Q: What does rev-vdW-DF2 give for an isolated sheet of TiZr2HfS8 [P2, No. 3] (2L)?
A: The ionisation energy is 6.39 eV.

Q: What does r2SCAN+SOC give for a neutral Va_Sr center in SnGaAg2Sr [I4mm, No. 107] (25-atom simulation cell, with respect to the elemental phases) (remark: doubtful: it includes the strain energy of another functional's geometry)?
A: The formation energy E_f is 3.57 eV.

Q: What does HSE06 hybrid DFT give for TaWC [P-3m1]?
A: The bulk modulus B is 309 GPa.

Q: What does HSE06 hybrid DFT give for a P_Sb center (3-fold site) in BaSb3 [C2/m, No. 12] (1 in every 24 substituted)?
A: The DOS near EF (about ±0.4 eV) is 0.103 states/eV per atom.

Q: What does HSE06 hybrid DFT give for a neutral Sc_Co center in Al8Co4Sc [I4/mmm, No. 139] (26-atom simulation cell, with respect to the elemental phases) (remark: doubtful: it includes the strain energy of another functional's geometry)?
A: The formation energy E_f is 1.47 eV.

Task: estimate the HSE06 hybrid DFT result for Ge substituting for Al in In3AlAsSb3 [Pmm2] (1 in 4).
Answer: computed maximum gap around the Fermi energy 0.205 eV and computed energy of the lowest unoccupied state relative to the highest occupied state 0.000 eV

Task: estimate the PET-OMAD-S (machine-learned potential) result for Zn6S5Se [C222].
Answer: cell volume per atom 19.7 Å^3/atom

Task: estimate the HSE06 hybrid DFT result for the (101) facet of Cu2PdY3 [P4/mmm, No. 123] (t_film = 9.8 Å) (remark: doubtful: it includes the strain energy of another functional's geometry).
Answer: surface formation energy 1.32 J m⁻²